Computed values

amorphous mixed oxide of indium, gallium and zinc in the atomic proportions 10:1:1, In atom (bonded to 5 O; 3.47 Å from the defect) at an O vacancy (charge 0; the missing O was bonded to 2 Ga and 1 Zn; nearest metals Ga at 1.5 Å, Ga at 1.7 Å, Zn at 2.1 Å, Ga at 3.2 Å and In at 3.5 Å) by r²SCAN (remark: such values missed their lab check, which had only other elements; a learned potential made the glass; it may ionize in a larger cell) => C_Q (e²qQ/h) of ¹¹⁵In -247 MHz, electric-field-gradient (EFG) asymmetry η 0.37
amorphous In-Ga oxide (In:Ga = 1:1), In atom (bonded to 5 O; 2.54 Å from the defect) at interstitial H (charge -1; as a hydroxyl; nearest metals Ga at 2.3 Å, Ga at 2.5 Å, In at 2.5 Å, In at 3.2 Å and In at 3.2 Å) by r²SCAN (remark: such values missed their lab check, which had only other elements; a learned potential made the glass; metals trap two of the electrons, and in HSE06 such forms are almost never as stable as charge +1; includes a lasting rearrangement of the glass) => C_Q (e²qQ/h) of ¹¹⁵In 221 MHz, electric-field-gradient (EFG) asymmetry η 0.41
interstitially incorporated Ge in amorphous NbN, initially placed in the largest voids and relaxed, averaged over sites by r²SCAN (remark: a learned potential made the glass) => atoms-in-molecules (AIM) charge on Ge in its relaxed site -0.23 e, Bader volume of Ge at rest 17.8 Å3, magnetic moment of Ge at rest 0 μ_B, nearest-neighbor distance of Ge in the relaxed structure 2.13 Å
TiSi2 (space group Cmcm), dissolved Ca, rich limits set by the pure elements or spontaneous vacancies, ignoring other compounds by PBEsol on r²SCAN geometries (remark: the same calculation in r2SCAN missed its lab check) => Ti-rich equilibrium activation enthalpy of diffusion via V_Si, with its most stable site as the zero of energy 0.55 eV, Si-rich equilibrium activation enthalpy of diffusion via V_Si, with its most stable site as the zero of energy 3.89 eV